Simulation summary

With RPBE//rev-vdW-DF2, we obtain for the dissociation of adsorbed CH₃CH(CH₃)OH into adsorbed CH₃C(CH₃)OH and H on CH₂CHCH₂-precovered Ir(111) (2.9 CH₂CHCH₂ per nm²) (surface cell area 1.03 nm²) (remark: the layer rearranges into a higher form than its reference, and a lower one may exist) a TS energy vs. gas-phase reactant of 2.27 eV and a coverage-induced shift of the transition-state energy from its clean-surface value, both relative to the gas phase of 1.29 eV. With RPBE//rev-vdW-DF2, we obtain for the reaction Ru(C6H6)(chd)* → Ru(chd)* + C6H6* on Al-terminated RuAl(100) precovered with 1.9 CH3CH(CH2)CH3 per nm² (1.61 nm² cell, chd: 1,3-cyclohexadiene) (remark: only an estimate, as no saddle converged) a TS energy vs. gas-phase reactant of 2.29 eV. Calculations on Ti(CH₃)Cl₃* → Ti(CH₃)Cl₂* + Cl* on Si-terminated C54-TiSi₂(111) with preadsorbed CH₃ at 8.8 nm⁻² (surface cell area 1.36 nm²) with rev-vdW-DF2 (remark: this method missed its lab check on clean surfaces' barriers; the barrier may be too high, as the path starts above the reactants' lowest state; the surface itself rearranges; the layer rearranges into a higher form than its reference, and a lower one may exist; may include a further rebuilding of the surface) yield a TS energy vs. gas-phase reactant of 1.57 eV. Calculations on the dissociation of adsorbed HCHO into adsorbed HCO and H on (CH₃)₃CN-precovered Mo(110) (2.9 (CH₃)₃CN per nm²) (surface cell area 1.75 nm²) with optB88-vdW//rev-vdW-DF2 (remark: the same calculation in rev-vdW-DF2 missed its lab check on clean surfaces' barriers; any barrier to entering the layer is left out) yield a TS energy vs. gas-phase reactant of -1.74 eV. With RPBE//rev-vdW-DF2, we obtain for the reaction W(CH3)6* → W(CH3)5* + CH3* on Si-terminated tetragonal WSi2(112) precovered with 4.8 I per nm² (1.24 nm² cell) (remark: the barrier may be too high, as the path starts above the reactants' lowest state; the surface itself rearranges; the layer rearranges into a higher form than its reference, and a lower one may exist; the path may rise further; only an estimate, as no saddle converged) a TS energy vs. gas-phase reactant of 2.20 eV. Calculations on the reaction AlCl3* → AlCl2* + Cl* on Al/Ir-terminated IrAl(110) precovered with 9.8 F per nm² (1.02 nm² cell) with optB88-vdW//rev-vdW-DF2 (remark: the same calculation in rev-vdW-DF2 missed its lab check on clean surfaces' barriers; the layer has a lower arrangement that the search missed; the surface itself rearranges; counts from the reactant's rearranged layer; the search may have missed a lower arrangement of the layer; may include a further rebuilding of the surface; any barrier to entering the layer is left out) yield a TS energy vs. gas-phase reactant of -2.28 eV. With r2SCAN+rVV10//rev-vdW-DF2, we obtain for the reaction Rh(acac)(cod)* → Rh(cyclo[CH2CH2CHCHCH2CHCHCH])(acac)* + H* on Rh(211) precovered with 11.2 H per nm² (1.78 nm² cell, acac: acetylacetonate, cod: 1,5-cyclooctadiene) (remark: the same calculation in rev-vdW-DF2 missed its lab check on clean surfaces' barriers; any barrier to entering the layer is left out; the slab's lower magnetic state isn't used) a TS energy vs. gas-phase reactant of -2.04 eV. Calculations on the elementary step (CH₃)₃CNH₂* → CH₃C(CH₂)(CH₃)NH₂* + H* on O-covered Ru(0001) with 9.8 preadsorbed O atoms per nm² (surface cell area 1.02 nm²) with rev-vdW-DF2 (remark: this method missed its lab check on clean surfaces' barriers; any barrier to entering the layer is left out) yield a TS energy vs. gas-phase reactant of -0.86 eV.